bare W(110) surface, surface W atom (bonded to H and 10 W, and to C and Hf of the adsorbate; 0.1 Å above the adsorbate-free surface's top heavy atom; one of 3 alike) beside reacted HfCp2Me2 (split into C10H10Hf (on W) and 2 × CH3 (on W)), θ = 0.88 nm⁻²
functional: r2SCAN on r2SCAN+rVV10 geometries
remark: other products may be lower
Q_Bader of W (ground state): -0.01 e
Bader charge on W in the core-hole state, including the charge of the hole: -0.60 e
range of initial-state W 4f7/2 core-level shifts among like atoms (max − min): 0.24 eV